Co4 Mg1 S8 Zn1 (F4̄3m), -1% biaxial strain in the (111) plane | GW (G0W0 from r²SCAN) | calculated smallest direct gap 1.511 eV
Br3 Pb1 Tl1 (Pnma) | HSE | calculated smallest direct gap 3.589 eV
Sc4C3 (I-43d), +1.5% biaxial strain in the (001) plane | GGA-PBEsol | calculated smallest direct gap 0.225 eV
H1 K1 O3 Te1 (P1̄) | GGA-PBEsol | calculated smallest direct gap 3.312 eV